Compound  Theory  Remark  Result
film of Pt (111) on ScAlO3 (100)  r2SCAN+rVV10  this method failed a lab check: work of separation  work of interfacial separation 1.71 J m⁻²
film of ScAlN2 (110) [wurtzite (10-10)] on HgF2 (110), lattice match 2  r2SCAN+rVV10  -  work of interfacial separation 2.43 J m⁻²; shortest interfacial contact distance 1.74 Å; interface dipole (ID) -1.27 eV